Ge2Te3 (space group P-31m) was studied in vdW-DF-cx, where its density equals 6.13 g/cm³, its energy above competing phases equals 48 meV/atom and its states at Fermi level equals 0.40 per eV per atom.